Compound; System; Functional; Remark; Longitudinal sound speed along c at open circuit [km/s]
wurtzite AlN alloyed with Mg and Zr at 8.33% and 8.33% of the cation sites, respectively; (0001) film at -3% biaxial strain, one quasi-random Al40Mg4Zr4N48 cell; DFT (PBEsol); not checked against measurements; 10.18
wurtzite GaN with Mg on 16.7% of the cation sites and Si on 16.7% of the cation sites; stress-free, one quasi-random Ga32Mg8Si8N48 cell; r2SCAN+rVV10; not checked against measurements; 8.45
wurtzite GaN with Be on 8.33% of the cation sites and Ge on 8.33% of the cation sites; stress-free, one quasi-random Ga40Be4Ge4N48 cell; r2SCAN+rVV10; not checked against measurements; 8.22
hexagonal wurtzite GaN having Mg on 6.25% of its cation sites and compensating vacancies on 2.08% of its N sites; stress-free, one quasi-random Ga45Mg3N47 cell; DFT-LDA; not checked against measurements; 7.96
wurtzite AlN alloyed with Zn and Hf at 16.7% and 16.7% of the cation sites, respectively; (0001) film at +3% biaxial strain, one quasi-random Al32Zn8Hf8N48 cell; r2SCAN meta-GGA; not checked against measurements; 7.17
wz-AlN with In on 8.33% of all cation sites, added plane by plane to adjacent (0001) layers; stress-free, Al44In4N48 cell; DFT (PBEsol); -; 10.02
wurtzite AlN alloyed with Zn and Ti at 8.33% and 8.33% of the cation sites, respectively; (0001) film at 0% biaxial strain, one quasi-random Al40Zn4Ti4N48 cell; DFT (PBEsol); not checked against measurements; 9.69
Be-substituted wurtzite Zn0.67Mg0.33O (8.33% cation-site substitution); stress-free, one quasi-random Zn28Mg16Be4O48 cell; r2SCAN meta-GGA; not checked against measurements; 7.04
wurtzite AlN alloyed with Ca and Ge at 4.17% and 4.17% of the cation sites, respectively; stress-free, one quasi-random Al44Ca2Ge2N48 cell; DFT-LDA; -; 10.45
wurtzite Al0.75Sc0.25N doped with Ge (12.5% of cation sites), charge-compensated by cation vacancies (4.17% of cation sites); stress-free, one quasi-random Al28Sc12Ge6N48 cell; HSE06 hybrid DFT; -; 8.70
Sc-substituted wurtzite AlN (25% cation-site substitution); (0001) film at +1% biaxial strain, one quasi-random Al36Sc12N48 cell; r2SCAN meta-GGA; not checked against measurements; 9.20
wurtzite AlN with B on 4.17% of the cation sites and La on 4.17% of the cation sites; stress-free, one quasi-random Al44B2La2N48 cell; HSE06 hybrid DFT; -; 10.49
wurtzite GaN with Dy on 8.33% of the cation sites; stress-free, one quasi-random Ga44Dy4N48 cell; DFT-LDA; not checked against measurements; 7.28
wurtzite GaN with B on 2.08% of the cation sites; stress-free, one quasi-random Ga47BN48 cell; r2SCAN meta-GGA; not checked against measurements; 8.19
wurtzite ZnO with Be on 25% of the cation sites; (0001) film at 0% biaxial strain, one quasi-random Zn36Be12O48 cell; DFT-LDA; not checked against measurements; 7.12
wurtzite-structure AlN alloyed with B at 8.33% cation-site occupancy, B atoms filling entire columns along c; stress-free, Al44B4N48 cell; HSE06 hybrid DFT; -; 11.25
wurtzite GaN; (0001) film at -1% biaxial strain; r2SCAN+rVV10; not checked against measurements; 8.31
wurtzite GaN alloyed with Ca and Ti at 8.33% and 8.33% of the cation sites, respectively; (0001) film at +2% biaxial strain, one quasi-random Ga40Ca4Ti4N48 cell; r2SCAN meta-GGA; not checked against measurements; 7.31
wurtzite GaN with Zn on 12.5% of the cation sites and W on 4.17% of the cation sites; stress-free, one quasi-random Ga40Zn6W2N48 cell; r2SCAN+rVV10; not checked against measurements; 7.47
wurtzite-structure AlN with 6.25% anion-site occupancy by oxygen and 2.08% charge-compensating metal-site vacancies; (0001) film at +3% biaxial strain, Al47N45O3 cell; r2SCAN+rVV10; not checked against measurements; 10.21
wurtzite AlN with B on 4.17% of the cation sites; (0001) film at -3% biaxial strain, one quasi-random Al46B2N48 cell; r2SCAN+rVV10; not checked against measurements; 11.93
wurtzite AlN alloyed with Mg and Ti at 8.33% and 8.33% of the cation sites, respectively; (0001) film at 0% biaxial strain, one quasi-random Al40Mg4Ti4N48 cell; DFT-LDA; not checked against measurements; 9.99
wurtzite GaN with Sr on 12.5% of the cation sites and Ge on 12.5% of the cation sites; stress-free, one quasi-random Ga36Sr6Ge6N48 cell; r2SCAN+rVV10; not checked against measurements; 7.20
B-substituted wurtzite GaN (16.7% cation-site substitution); (0001) film at -1% biaxial strain, one quasi-random Ga40B8N48 cell; DFT-LDA; not checked against measurements; 8.04
wurtzite AlN with Zn on 16.7% of the cation sites and Zr on 16.7% of the cation sites; (0001) film at +2% biaxial strain, one quasi-random Al32Zn8Zr8N48 cell; r2SCAN+rVV10; not checked against measurements; 8.16
La-substituted wurtzite GaN (16.7% cation-site substitution); (0001) film at +2% biaxial strain, one quasi-random Ga40La8N48 cell; DFT (PBEsol); not checked against measurements; 6.56
wz-Al0.75Sc0.25N alloyed with P at an anion fraction of 4.17%; stress-free, one quasi-random Al36Sc12P2N46 cell; DFT (PBEsol); -; 9.14
Gd-substituted wurtzite GaN (16.7% cation-site substitution); (0001) film at 0% biaxial strain, one quasi-random Ga40Gd8N48 cell; DFT (PBEsol); not checked against measurements; 6.55
wurtzite GaN alloyed with Ca and Si at 16.7% and 16.7% of the cation sites, respectively; (0001) film at +2% biaxial strain, one quasi-random Ga32Ca8Si8N48 cell; DFT-LDA; not checked against measurements; 7.43
Sc-substituted wurtzite GaN (12.5% cation-site substitution); stress-free, one quasi-random Ga42Sc6N48 cell; DFT (PBEsol); not checked against measurements; 7.53
wurtzite AlN alloyed with Ca and Zr at 8.33% and 8.33% of the cation sites, respectively; (0001) film at -1% biaxial strain, one quasi-random Al40Ca4Zr4N48 cell; r2SCAN meta-GGA; not checked against measurements; 9.70
wurtzite-structure Ga0.75Sc0.25N with 12.5% anion-site occupancy by oxygen and 4.17% charge-compensating metal-site vacancies; stress-free, one quasi-random Ga34Sc12N42O6 cell; HSE06 hybrid DFT; not checked against measurements; 7.17